When the reaction Hf(hfac)* + 3 F* → Hf vacancy + HfF3(hfac)(g) at a top Hf atom (originally bonded to already come out onto the surface, 6.3 Å from its site, and has 6 F) on fluorinated (-111) surface of monoclinic HfO2 with 18.3 F atoms per nm² (on a reconstructed surface, cell area 1.31 nm²) is calculated with r2SCAN+rVV10 (remark: not checked against measurements; the surface has many rebuilt forms, and lower ones may exist; the surface is metastable, as it has a lower form), the E_des(etch product) is 3.23 eV.
We ran r2SCAN+rVV10 on the reaction Al(C2H5)* + 2 F* → AlF2(C2H5)(g) at the added Al atom (originally bonded to 5 F) on AlF3/α-AlF3(01-12) with one AlF3 unit added (A = 1.92 nm² per surface cell) (remark: not checked against measurements) and found that its E_des(etch product) is 3.42 eV.